Computed values

Crystal	Symmetry	Method	Remark	Formation energy per atom [eV/atom]	experimental value
BiK$_4$O$_{12}$Ta$_3$	Im$\bar{3}$m	DFT-PBEsol	-	-2.36	-
Ca$_2$MgO$_3$	Immm	DFT-HSE06	-	-2.84	-
LuO$_{16}$Sc$_2$Ta$_4$Y	C2	MACE-MPA-0 (machine-learned potential)	-	-3.36	-
AlCa$_4$Ga$_2$	R$\bar{3}$m	WC	doubtful: it includes the strain energy of another functional's geometry	-0.33	-
CaLa$_2$Zn	Immm	r2SCAN+D3(BJ)	-	-0.11	-
Ir4SiGe	Pmn21	r2SCAN+SOC	doubtful: it includes the strain energy of another functional's geometry	-0.25	-
Mn9SiGe2	P-3m1	DFT (LDA)	doubtful: it includes the strain energy of another functional's geometry	0.19	-
AsCuLaMgP	Cm	DFT-PBEsol	-	-0.88	-
magnesium metagermanate ilmenite	-	SevenNet-0 (machine-learned potential)	-	-2.16	MgGeO3 (phase not stated): formation enthalpy -1208.3 kJ/mol (298 K)
Co$_3$Ge$_4$IrTa$_4$	R3m	MACE-MPA-0 (machine-learned potential)	-	-0.17	-
Cd$_6$O$_8$Sn	Fm$\bar{3}$m	DFT-r2SCAN	-	-1.39	-
CrScW$_4$	Cm	DFT-r2SCAN	-	0.20	-